Simulation summary

Q: What does r2SCANh give for Pb2HfTiO6 [P4mm]?
A: The volume is 13.4 Å³/atom.

Q: What does r2SCAN+rVV10 give for Na$_{3}$Ni$_{4}$Co$_{3}$O$_{14}$ [R$\bar{3}$, rhombohedral] (spin-unpolarized)?
A: The volume is 9.5 Å³/atom.

Task: estimate the r2SCAN+U result for LiMn15O32 [Fmmm].
Answer: volume 9.3 Å³/atom

Q: What does r²SCAN give for Ta$_{4}$CoBe [P4/mcc, tetragonal]?
A: The volume is 15.1 Å³/atom.